compound & symmetry & case & functional & remark & result & experimental value \\
\hline
RhPt$_5$ intermetallic & P4/mmm & - & DFT (r2SCAN) & - & lattice constant a 2.764 Å; lattice constant c 11.80 Å; density 19.86 g/cm³; mean distance to the nearest neighbour 2.741 Å; shortest distance between two atoms 2.718 Å & - \\
potassium manganese mercury chloride (K$_2$MnHgCl$_6$) & P-1 & - & DFT (PBEsol) & not the ground state; doubtful: the gap is so narrow that the bands may be inverted & electron effective mass 0.47 electron masses & - \\
CaPdNiAl$_5$ intermetallic & Imm2 & neutral point defect v$_\text{Ni}$, 32-atom simulation cell & DFT (r2SCAN) & - & mean outward shift of the defect site's first shell of neighbours 0.027 Å; largest shift of a host atom 0.209 Å & - \\
NiAs-type AlP & P6$_3$/mmc & (11-20) surface plane, 8.9 Å thick layer & r²SCAN+D4 & - & calculated band gap 0.00 eV & bulk AlP (F-43m): band gap 2.52 eV (0 K, indirect) \\
Zr$_4$FeCu$_3$ intermetallic & P4/mmm & (110) surface plane, 11.3 Å thick layer & DFT (r2SCAN) & - & magnetic moment 0.21 μB per atom & - \\
Bi$_3$Cs$_3$S$_3$Te$_2$Se & Cm & - & hybrid DFT (HSE06) & - & mean distance from Te to its 3 nearest neighbours 3.120 Å; mean distance from Se to its 3 nearest neighbours 2.945 Å & - \\
zirconium tantalum aluminum carbide (Zr$_3$Ta$_3$Al$_2$C$_4$) & P3m1 & point defect Ge$_\text{Al}$ (next to 6 Al, 3 Ta and 3 Zr), substituted fraction x = 1/6 & DFT (r2SCAN) & - & density of states within about 0.4 eV of the Fermi level 0.297 states/eV per atom & - \\
IrCo$_4$Al$_5$ intermetallic & Cmmm & - & PET-OMat-S (machine-learned potential) & without LO-TO splitting & highest zone-center phonon 404 cm⁻¹ & - \\